Computed values

At the HSE level, Co3Si (Pm-3m) shows an average DOS within approximately ±0.4 eV of the Fermi level of 0.254 states/eV per atom, a spin polarisation in the vicinity of the Fermi level of -4.75 % and a maximum site-projected spin moment of 1.750 μB.